Computed values

Task: estimate the MACE-MPA-0 (machine-learned potential) result for h-BN (space group P6₃/mmc, #194) (initialized in the P63/mmc phase) (remark: doubtful: it includes the strain energy of another functional's geometry).
Answer: energy relative to the P-6m2 structure 2.36 meV/atom